C49 HfGe2, -1.5% biaxial strain in the (010) plane by PBEsol → average DOS within approximately ±0.2 eV of the Fermi level 0.273 states/eV per atom, E_strain 5.875 meV per atom, average of the two in-plane principal stresses (tension taken as positive) -3.812 GPa
K-Ca-Bi compound KCaBi (space group P4/nmm, tetragonal) by r2SCAN → static dielectric constant κ 12.6
Sn2SSe2Te (space group P3m1, trigonal) by rVV10 → average volume per atom 27.6 Å^3/atom
strontium osmium oxide SrOs2O6 (space group P-31m, trigonal), +1.5% biaxial strain in the (0001) plane by SevenNet-l3i5 (machine-learned potential) → E_strain 4.974 meV per atom, average of the two in-plane principal stresses (tension taken as positive) 3.800 GPa